{"formula": "NiSi2 ALD (thermal, substrate: Si-terminated NiSi2(111), pulse 1: NiCp(allyl), pulse 2: Si3H8)", "case": "doses: 10 Pa for 2 s then 100 Pa for 10 s, with 5 s purges", "xc": "a mean-field microkinetic model on r2SCAN+rVV10//rev-vdW-DF2 (worse than guessing on published processes)", "remark": "this model missed its lab check; growth from the precursor alone may be false; the model has no sink for the precursor's carbon, so any that stays limits growth; self-limited growth, off the film's composition; the amount may depend on the film's assumed reach", "net Ni growth per cycle (100 °C) [atoms/nm²]": 7.8, "net Si growth per cycle (100 °C) [atoms/nm²]": 7.7}
{"formula": "thermal ALD of NiSi on Ni/Si-terminated NiSi(111) from Ni(dmap)2, then SiH4, then H2", "case": "doses: 10 Pa for 2 s then 100 Pa for 10 s then 100 Pa for 10 s, with 5 s purges, dmap: 1-dimethylamino-2-propoxide", "xc": "a mean-field microkinetic model on RPBE//rev-vdW-DF2 (worse than guessing on published processes)", "remark": "this model missed its lab check; the precursor already loosens a ligand as it lands; the model has no sink for the precursor's carbon, so any that stays limits growth; saturation is unsure, as dense layers rebuild the surface; no growth of NiSi, with solid SiO2 favoured; that may be false, as this functional puts deposition too far uphill", "net Ni growth per cycle (100 °C) [atoms/nm²]": 0.00, "net Si growth per cycle (100 °C) [atoms/nm²]": 0.00, "net Ni growth per cycle (300 °C) [atoms/nm²]": 0.10, "net Si growth per cycle (300 °C) [atoms/nm²]": 0.10}